According to TASK, C_3≡C• near the diamond(111) interface with SiO₂ (0.9 Å into the diamond from interface 2) (remark: one site in one model; shallow levels aren't counted) has a stable charge with the Fermi level at the VBM of diamond of 0.00 e and a stable charge with the Fermi level at the CBM of diamond of -1 e.